Calculated properties

SrMn2As2 (P-3m1) (on the lattice of SrMn2P2) was studied in PET-OMat-S (machine-learned potential), where its lowest optical phonon at the zone centre (negative if imaginary) equals 124.4 cm⁻¹.
Within HSE03, Ga3B2NP4 (R3m) is found to have a computed band gap of 0.22 eV.
Sc3LuO6 (P3m1) was studied in DFT-PBEsol, where its computed smallest direct gap equals 3.951 eV.
YTeH (P63/mmc) was studied in optPBE-vdW, where its formation energy equals -1.17 eV per atom.